MoNb$_2$P$_5$Ta$_2$ (P$\bar{6}$m2), P$\bar{6}$m2 ordering, 20% unlike pairs
functional: AM05
remark: doubtful: it includes the strain energy of another functional's geometry
total energy minus that of the P$\bar{6}$m2 configuration in which 13% of pairs are unlike: -3.274 meV per atom